Formula & Symmetry & Case & Theory & Remark & Result \\
\hline
HfO$_{2}$(-111) (monoclinic, hydroxylated, 2.3 terminal OH nm⁻² + 2.3 bridging OH nm⁻²) & - & surface Hf atom (bonded to 6 O, and to O of the adsorbate; 1.6 Å below the adsorbate-free surface's top heavy atom) beside the adsorbed product of the step O-H* + O-Ga(OH)2* → (O)2Ga(OH)* + H2O (earlier: GaMe3 binds at O-H and loses Me as CH4, then H2O replaces the grafted group's Me with OH, releasing CH4 (twice)), coverage 0.76 per nm² & PBEsol ΔSCF on r²SCAN+rVV10 geometries & its lab check passed, but had no case like this; the product may have lower forms; less sure for a transition metal in a compound & core-level Hf 4f7/2 binding-energy shift (relative to the substrate's own line) 0.26 eV \\
metal-insulator-metal stack (amorphous HfO$_{2}$, TiN(001) electrodes) & - & O atom (bonded to 2 Hf at 1.92 to 2.01 Å with an angle of 130°; 2.6 Å from the defect's centre; 4.2 Å into the amorphous HfO2 from the electrode's outer plane) at F on O's site (2.0 Å into the amorphous HfO2 from the electrode's outer plane) in a stack & LAK ΔSCF on r²SCAN geometries & atoms' shifts narrowly missed their lab check; one small model of the interface; the stack has a lower, rebuilt form & core-level O 1s binding-energy shift (relative to the same atom without the defect) 0.20 eV \\
ZrSiO4 & I41/amd & F on O's site next to N on O's site, charge +1, spin 1/2, about Cs symmetry, nucleus: Zr with 6 O at 2.05 to 2.25 Å, 1 N at 2.30 Å and 1 F at 2.34 Å, 2.3 Å from the atom with the most spin & r²SCAN on HSE06 geometries & the isotropic part lacks core polarization; in a test radical the isotropic part was over 25% off the all-electron value & axial ⁹¹Zr hyperfine coupling b (A∥ = a + 2b) 0.60 MHz \\
loss of one H atom from adsorbed HCOOH to the Rh(111) surface, leaving COOH* and H*, at a fluorine precoverage of 9.9 atoms per nm² & - & 1.01 nm² cell & optB88-vdW//rev-vdW-DF2 & not checked against measurements & reaction energy (each species adsorbed separately) 0.39 eV \\
clean aluminum (111) surface & - & reaction CCTBA → CO* + C11H10Co2O5* (dissociative adsorption), 1.10 nm² cell & RPBE//r²SCAN+rVV10 & not checked against measurements & reaction energy (from the separated reactants to the product) 1.50 eV; reaction energy (from the separated reactants to the product, at the best site found) 1.07 eV \\
oxidative addition reaction Pt(CH$_{3}$)$_{2}$(CO) + N$_{2}$H$_{4}$ → Pt(CH$_{3}$)$_{2}$(NH$_{2}$)$_{2}$(CO) in the gas phase & - & - & ωB97X-D3(BJ) & - & reaction entropy at 298 K and 1 bar -175.8 J/(mol K); zero-point contribution to the reaction enthalpy 3.8 kJ/mol \\
amorphous Al$_{2}$O$_{3}$ film on a β-Ga$_{2}$O$_{3}$(-201) substrate & - & Al atom (bonded to 5 O at 1.77 to 1.91 Å; 1.7 Å from the defect's centre; 4.1 Å into the amorphous Al2O3 from the interface) at an O vacancy (charge +2; 2.6 Å into the amorphous Al2O3 from the interface) in a stack & r²SCAN ΔSCF on HSE06 geometries & atoms' shifts narrowly missed their lab check; one small model of the interface; the glass has partly ordered; includes a wider rearrangement of the stack; the frozen core made Al's shifts 12% off in test molecules & core-level Al 2p binding-energy shift (relative to the same atom without the defect) 1.15 eV \\
reaction Ni(EtCp)2* → Ni(cyclo[C(CHCH3)CHCHCHCH])(EtCp)* + H* on Al-terminated Ni2Al3(10-11) & - & - & harmonic transition-state theory on rev-vdW-DF2 & this method missed its lab check on barriers & log10 of the forward rate constant in s⁻¹ (200 °C) 3.5; log10 of the forward rate constant in s⁻¹ (300 °C) 5.3; log10 of the forward rate constant in s⁻¹ (400 °C) 6.5; log10 of the backward rate constant in s⁻¹ (300 °C, per site at unit coverages) -19.6; log10 of the reaction probability per collision from the gas (300 °C) 0.0 \\
amorphous In-Ga oxide (In:Ga = 2:1) & - & In atom (bonded to 5 O; to 6 O without the defect; 3.92 Å from the defect) at an O vacancy holding two H (charge +2; as one H on metal and a hydroxyl; the missing O was bonded to 1 In and 2 Ga; nearest metals Ga at 1.8 Å, Ga at 2.0 Å, In at 2.6 Å, In at 3.3 Å and In at 3.3 Å) & r²SCAN & not checked against measurements; a learned potential made the glass; includes a lasting rearrangement of the glass; without the cell's charged background, about 0.2 eV higher per unit of positive charge; with the core hole its sign may differ & initial-state In 1s binding-energy shift (relative to its element's mean in the defect-free film) 0.11 eV; initial-state In 1s binding-energy shift (relative to the same atom without the defect) 0.32 eV \\
isolated Au adatom on clean m-ZrO$_{2}$(-111) & - & - & rev-vdW-DF2 & the same calculation in r2SCAN+rVV10 missed its lab check on barriers & hopping diffusion barrier in the easiest direction 0.302 eV; hopping diffusion barrier in the second easiest direction 0.427 eV \\
amorphous In-Ga-Zn oxide (In:Ga:Zn = 3:2:1) & - & Ga atom (bonded to 5 O; to 4 O without the defect; 2.63 Å from the defect) at an O vacancy holding two H (charge +2; as one H on metal and a hydroxyl; the missing O was bonded to 3 In and 1 Ga; nearest metals In at 2.1 Å, In at 2.2 Å, Ga at 2.4 Å, In at 2.4 Å and Ga at 3.7 Å) & r²SCAN & not checked against measurements; a learned potential made the glass; without the cell's charged background, about 0.2 eV higher per unit of positive charge; with the core hole its sign may differ & initial-state Ga 1s binding-energy shift (relative to its element's mean in the defect-free film) -0.12 eV; initial-state Ga 1s binding-energy shift (relative to the same atom without the defect) 0.06 eV \\
AlN & - & Si incorporated on the Al sublattice adjacent to Zn incorporated on the Al sublattice, charge 0, atom: N with 1 Si at 1.73 Å, 2 Al at 1.89 to 1.90 Å and 1 Zn at 2.08 Å, 1.7 Å from the defect & HSE06 ΔSCF on r²SCAN geometries & such values missed their lab check & core-level N 1s binding-energy shift (relative to the perfect crystal) 0.24 eV \\
OH-terminated amorphous InGaZnO$_{4}$ (6.9 OH nm⁻²) & - & those unreacted O-H bonds that were held in place (5 per cell) around the step O-H* + O-HfCl3* → (O)2HfCl2* + HCl (earlier: HfCl4 binds at O-H and loses Cl as HCl), 1.2 nm² cell & finite-field PBEsol & not checked against measurements; one small patch, and a learned potential made the glass; each bond is taken as a local mode & summed infrared intensity of their stretches (before the step, field normal to the surface) 99 km/mol \\
diamond cubic Si & Fd-3m & Al on Si's site next to interstitial C, net spin 1 μB at charge 0 and 0 μB at charge -1, in a metastable form at charge 0 & HSE06 & such energies were too low in their lab check & vertical emission energy if radiative (electron capture at charge 0) 0.38 eV; vertical photoionization energy (electron release from charge -1) 0.59 eV; vertical emission energy if radiative (hole capture at charge -1) 0.55 eV; vertical photoionization energy (hole release from charge 0) 0.76 eV \\
the gas-phase ligand exchange Pt(CH3)2(CO)2 + AlH3 → PtH(CH3)(CO)2 + AlH2(CH3) & - & - & CCSD(T)//ωB97X-D3(BJ) & not checked against measurements; a lower saddle may exist; its basis overbinds saddles with such heavy atoms, so the barrier is probably too low & activation enthalpy at 298 K (from separated reactants, singlet path) -31.6 kJ/mol \\
transition state of the gas-phase oxidative addition Ir(hfac)(CO)2 + H2O → IrH(hfac)(OH)(CO)2 & - & singlet path; hfac: hexafluoroacetylacetonate & ωB97X-D3(BJ) & - & O-H distance (breaking bond) 1.38 Å; O-H Mayer bond order (breaking bond) 0.38; Ir-O distance (forming bond) 2.07 Å; Ir-O Mayer bond order (forming bond) 0.59; Ir-H distance (forming bond) 1.65 Å; Ir-H Mayer bond order (forming bond) 0.60 \\
surface reaction CCF$_{3}$_ads → CCF$_{2}$_ads + F_ads on single-crystal Ir(100) & - & - & r²SCAN+rVV10//rev-vdW-DF2 & not checked against measurements & reaction energy (each species adsorbed separately) 0.21 eV \\
TiN(111) with a complete NH monolayer at the would-be N positions & - & adsorbed atomic H, coverage 1.08 per nm² & r²SCAN on r²SCAN+rVV10 geometries & an idealized termination & work function with the adsorbate 2.32 eV \\
barium and molybdenum co-doped HfO$_{2}$, antipolar orthorhombic phase (Pbca), at 6.25% and 6.25% of cation sites, respectively & - & stress-free, one quasi-random Hf28Ba2Mo2O64 cell & PBEsol & not checked against measurements & shortest edge of the pseudocubic cell 5.047 Å; middle edge of the pseudocubic cell 5.098 Å; longest edge of the pseudocubic cell 5.239 Å \\
O interstitial in amorphous In-Ga-Zn-O (In:Ga:Zn = 2:3:1) & - & at a site where it rests at charge 0 as a peroxide ion, with O bonded to Ga at 1.97 Å, In at 2.33 Å, In at 2.57 Å, and O bonded to In at 2.28 Å, In at 2.43 Å & HSE06 & a learned potential made the glass; not checked against measurements, and a related check on crystals missed; a single hole may be bound too weakly; one site in one model & transition level below conduction band (0/-1) 0.88 eV; transition level below conduction band (-1/-2) 1.51 eV; transition level above valence band (0/-1) 1.96 eV; transition level above valence band (-1/-2) 1.32 eV \\
γ-InSe in space group R3m with Br on 3.12% of its Se sites, N(Br) = 5.3×10²⁰ cm⁻³ & - & bulk layered crystal, periodic array of neutral dopants, site beside 3 In (in its layer's upper half, along z), at the undoped r2SCAN+rVV10 lattice, site symmetry 3m, no spin-orbit coupling & LAK on r²SCAN+rVV10 geometries & the same calculation in HSE06 missed its lab check; another form is close in energy, and other methods may prefer it & optical effective mass along c (undoped host with as many electrons in rigid bands) 0.324 m_e; optical effective mass perpendicular to c (undoped host with as many electrons in rigid bands) 0.370 m_e \\
4H-SiC & P63mc & Hg on Si's site, 4H polytype, charge +1, spin 3/2, on the hexagonal site of Si, about C3v symmetry, nucleus: Si with 4 C at 1.86 to 1.88 Å, 1.86 Å from the atom with the most spin, mean of 3 alike, the lower in isotropic coupling's size of 2 such & PBEsol on HSE06 geometries & the isotropic part lacks core polarization & isotropic ²⁹Si hyperfine coupling a 3.62 MHz; axial ²⁹Si hyperfine coupling b (A∥ = a + 2b) -0.28 MHz \\
dissociation of adsorbed HCOOH into adsorbed CHOH and O on CO-precovered Mo(321) (9.0 CO per nm²) & - & 1.11 nm² cell & rev-vdW-DF2 & this method missed its lab check on clean surfaces' barriers; the layer has a lower arrangement that the search missed; the barrier may be too high, as the path starts above the reactants' lowest state; the layer rearranges into a higher form than its reference, and a lower one may exist; the search may have missed a lower arrangement of the layer & energy of the transition state less that on the clean surface, both relative to the gas 0.66 eV \\
an extra N atom in amorphous Ta50C25N25 & - & in one cell, at the most stable site, with nearby atoms Ta 2.02, Ta 2.06, Ta 2.12, Ta 2.27, Ta 2.58 Å away, without zero-point energy & PBEsol on rescaled r²SCAN geometries & not checked against measurements; a cell of the glass isn't fully settled; a most stable site has a host atom moved to another place, and a lower one may have been missed; a learned potential made the glass & solution energy at the most stable site (per atom, from N2 gas) -2.36 eV \\
a-In–Ga–Zn–O with cation ratio In:Ga:Zn = 2:1:2 & - & O atom (neighbours Zn at 1.88 Å (which has 4 O), Zn at 1.88 Å (4 O), In at 2.03 Å (5 O); 2.48 Å from the defect) at interstitial H (charge -1; as H on metal; nearest metals In at 1.8 Å, In at 2.0 Å, Zn at 2.4 Å, Zn at 2.7 Å and In at 3.2 Å) & r²SCAN & not checked against measurements; a learned potential made the glass; usually not the lowest form at this charge; without the cell's charged background, about 0.2 eV higher per unit of positive charge; with the core hole its sign may differ & initial-state O 1s binding-energy shift (relative to its element's mean in the defect-free film) -0.82 eV; initial-state O 1s binding-energy shift (relative to the same atom without the defect) -0.82 eV \\
first transition state in the aqueous cleavage of the Si-Si bond of SiF3-Si(SiH3)(GeH3)2 (a cluster model of SiGe) by HF & - & 3 further explicit waters, etchant at 1 mol/L, associative path; at this point: Si-F forms and H transfer & ωB97M-V/SMD//B3LYP-D4 & - & Si-Si Wiberg bond order (bond to the leaving group) 0.92; intrinsic atomic orbital charge on the central Si 1.69 e; intrinsic atomic orbital charge on the leaving Si -0.17 e; Si-F Wiberg bond order (forming bond) 0.14 \\
short-circuited Mo(110)/Hf$_{0.5}$Zr$_{0.5}$O$_{2}$(001)/Mo(110) capacitor with a polar Pca2_1 film & - & 8 cation planes thick, ordered alloy, bcc Mo strained to fit the film, abrupt single-domain model, polarization counted from cubic fluorite, with Al in place of the metal of the electrode's first plane at its top interface, polarized away from the top interface & r²SCAN+rVV10 & not checked against measurements & mean out-of-plane polar cation-anion offset in the bulk 0.29 Å \\
the gas-phase dissociation ScCl2(NEt2) → ScCl(NEt2) + Cl & - & - & PBE0-D3(BJ)//ωB97X-D3(BJ) & not checked against measurements & bond dissociation energy at 0 K 5.25 eV \\
gaseous SnMe2(tBu) & - & name: (tert-butyl)dimethyltin & binary-encounter-Bethe (BEB) theory on G0W0 levels//ωB97X-D3(BJ) & not checked against measurements & electron-impact ionization rate coefficient (Maxwellian electrons, kT = 2 eV) 1.1e-15 m³/s; electron-impact ionization rate coefficient (Maxwellian electrons, kT = 3 eV) 6.7e-15 m³/s; electron-impact ionization rate coefficient (Maxwellian electrons, kT = 5 eV) 3.8e-14 m³/s; electron-impact ionization rate coefficient (Maxwellian electrons, kT = 10 eV) 1.8e-13 m³/s \\
hexagonal La2O3 & P-3m1 & Bi on La's site, charge +1, spin 1/2, about C3v symmetry & DD-PBE0 on HSE06 geometries & this charge is never the stable one & net spin on all the Bi atoms 0.19 electrons; net spin on all the La atoms 0.00 electrons; net spin on all the O atoms 0.80 electrons \\
CH$_{4}$ adsorbed on Cu(100) bearing a half-monolayer c(2×2) Cl adlayer in fourfold hollow sites & - & coverage 0.99 per nm², intact & r²SCAN+rVV10 & not checked against measurements & adsorption energy (negative if bound) -0.13 eV \\
surface reaction WCl$_{3}$_ads → WCl$_{2}$_ads + Cl_ads on single-crystal W(110) & - & - & rev-vdW-DF2 & the saddle is mainly another motion than the bond's breaking & W-Cl distance in the transition state (breaking bond) 2.46 Å \\